Simulation summary

HSE06 run on wurtzite GaN in P63mc, Pb on Ga's site, charge 0, spin 1/2, about C3v symmetry, nucleus: Ga with 4 N at 1.95 to 1.96 Å, 2.92 Å from the atom with the most spin finished: ⁶⁹Ga quadrupole coupling constant = 5.21 MHz, nuclear quadrupole coupling asymmetry η = 0.00, Voronoi spin population of the atom = 0.002 electrons, atomic d spin population ρ_d (PAW sphere) = 0.001 electrons
DD-PBE0 on HSE06 geometries run on β-Ga2O3, Fe–Zn defect pair (Fe_Ga–Zn_Ga), charge +1, spin 3/2, on the Ga site with 4 O at a mean 1.84 Å and the Ga site with 6 O at a mean 2.00 Å, about C1 symmetry, nucleus: Ga with 6 O at 1.91 to 2.16 Å, 3.09 Å from the atom with the most spin (remark: the ground state is unsure; the sign means little, as η is near 1) finished: ⁶⁹Ga quadrupole coupling constant = 20.9 MHz
PBEsol on HSE06 geometries run on InGaZnO4 in P2/m, no. 10, substitutional W impurity at the Ga site, Ga and Zn ordered in rows, charge +2, spin 1/2, about Cs symmetry, nucleus: Ga with 5 O at 1.85 to 2.14 Å, 3.4 Å from the atom with the most spin, mean of 2 alike (remark: sensitive to the k-mesh) finished: ⁶⁹Ga quadrupole coupling constant = 27.0 MHz, Voronoi spin population of the atom = 0.005 electrons
PBEsol on HSE06 geometries run on wurtzite AlN, Ga–N defect pair (Ga_Al–N_i), charge +2, spin 1/2, about C1 symmetry, nucleus: Ga with 3 N at 1.86 to 1.87 Å, part of the defect, 2.44 Å from the atom with the most spin finished: ⁶⁹Ga quadrupole coupling constant = 103 MHz, Voronoi spin population of the atom = -0.001 electrons
PBEsol on HSE06 geometries run on rutile SnO2 in P42/mnm, Ga on Sn's site next to interstitial H, charge +1, spin 1/2, about C1 symmetry, nucleus: Ga with 6 O at 1.88 to 2.25 Å, part of the defect, 2.25 Å from the atom with the most spin finished: ⁶⁹Ga quadrupole coupling constant = 17.2 MHz, Voronoi spin population of the atom = -0.004 electrons